Calculated properties

| Formula | Space group | Theory | Transverse speed of sound in a polycrystal [km/s] | Elastic Debye temperature [K] |
|---|---|---|---|---|
| ordered Hf₂.₅Ti₁.₅Ru | P1 | PET-MAD-S 1.6 (machine-learned potential) | 2.276 | 285.5 |
| Ca4MoW2SeO16 | P2 | PET-OMat-S (machine-learned potential) | 2.459 | 345.3 |
| Hf₃Zr₃GaBi₂ | P6̄2m | PBEsol | 2.288 | 272.3 |
| Zr₄CoNi₃Bi₄ | P4̄3m | PBEsol | 2.349 | 289.4 |
| MgAl₂Se₃S | Cm | PBEsol | 2.316 | 267.3 |
| Y₄Co₄InGa | C2 | MACE-MPA-0 (machine-learned potential) | 2.352 | 291.6 |
| BaSrCa₂Zn₄Sn₄ | C2/m | PET-OMat-S (machine-learned potential) | 2.267 | 247.0 |
| Pd₃PtSe₈ | R3̄ | r2SCAN | 1.362 | 169.3 |
| MgCd₃HgSeTe₄ | Cm | r2SCAN | 1.568 | 162.4 |
| Nb₃Co₂RuSi₃ | Amm2 | MACE-MPA-0 (machine-learned potential) | 3.544 | 490.5 |
| Sc₂Mo₂BC₂ | P1 | PET-OMAD-S (machine-learned potential) | 4.165 | 583.5 |
| Sr₂Pt₂Al₃GaSi₂ | C2 | PET-OMat-S (machine-learned potential) | 2.586 | 316.2 |